compound, symmetry, method, remark, result
TlPF₄, "C2, no. 5", DFT (r2SCAN), -, lowest optical phonon frequency at Γ (imaginary shown as negative) 46.87 cm⁻¹; average electronic part of the relative permittivity 2.554; static refractive index n(0) averaged over directions 1.598
WZrTaSi₆, "Fmm2, no. 42", DFT-PBEsol, -, lowest optical phonon frequency at Γ (imaginary shown as negative) 109.6 cm⁻¹; λ_ep 0.320; 300 K electron mean free path 9.673 nm
Ca₂K₂SbAs, "P4mm, no. 99", DFT-PBEsol, -, lowest optical phonon frequency at Γ (imaginary shown as negative) 46.50 cm⁻¹; average electronic part of the relative permittivity 6.121; static refractive index n(0) averaged over directions 2.474
MoVSb₄, "Cm, no. 8", DFT (r2SCAN), -, lowest optical phonon frequency at Γ (imaginary shown as negative) 92.77 cm⁻¹
Nb₄Hf, "C2/m, no. 12", HSEsol, -, lowest optical phonon frequency at Γ (imaginary shown as negative) 20.24 cm⁻¹
YRhTe, F-43m, DFT-PBEsol, -, "lowest optical phonon frequency at Γ (imaginary shown as negative) 145.9 cm⁻¹; orientation-averaged phonon thermal conductivity at 300 K 8.105 W/(m K); κ_l,avg (300 K, no isotope scattering) 8.258 W/(m K)"
Mn₃V₂Ti, "P4/mmm, no. 123", DFT (r2SCAN), doubtful, lowest optical phonon frequency at Γ (imaginary shown as negative) 127.5 cm⁻¹
Cu₃Ga, "Pm3̄m, no. 221", DFT (LDA), -, lowest optical phonon frequency at Γ (imaginary shown as negative) 161.2 cm⁻¹